Computed values

* Cs2PdTe2 (space group Immm): DFT (PBEsol) computed minimum direct band gap 1.32 eV
* Sr₂TaSbO₆ (space group #7), no spin: r2SCAN meta-GGA ρ_calc 6.40 g/cm³, crystal binding energy relative to isolated atoms 5.86 eV atom⁻¹
* Ti2Si2N5 (space group R-3m): r²SCAN+rVV10 net spin moment 0.00 μ_B/atom
* Bi₄Ga₂Se₉ (space group #12): r²SCAN, of the electrons alone, at long wavelengths refractive index anisotropy (Δn) 0.642, optical index n 3.208
* Pd₃Ga₇ (space group #229): r2SCAN meta-GGA V/N 16.9 Å³ per atom
* NbBeSi (space group P-62m): r2SCAN meta-GGA ρ_calc 5.45 g/cm³, crystal binding energy relative to isolated atoms 5.35 eV atom⁻¹, DOS at the Fermi level 0.454 per eV per atom
* CdZrO3 (space group R3c): r²SCAN+rVV10 electron band mass 0.43 m_e
* stibnite Sb₂S₃: r²SCAN+rVV10 lowest zone-center optical phonon frequency 24 cm^-1, ω_max(Γ) with LO–TO splitting 345 cm^-1, average frequency of the IR-active modes 63 cm^-1
* AuGa₄ (space group #229): r2SCAN meta-GGA width of the hyperbolic energy window 0.00 eV, C*_ab 1, L* colour parameter 93, a* value -1, b* value 0.00, minimum plasma energy over polarizations 8.47 eV
* Th₃In₂ (space group #127): r2SCAN meta-GGA V/N 30.9 Å³ per atom
* Y₂Ti₃MoO₁₂ (space group #14): r2SCAN meta-GGA net spin moment 0.00 μ_B/atom
* BaIn (space group #221): DFT (PBE) V/N 39.1 Å³ per atom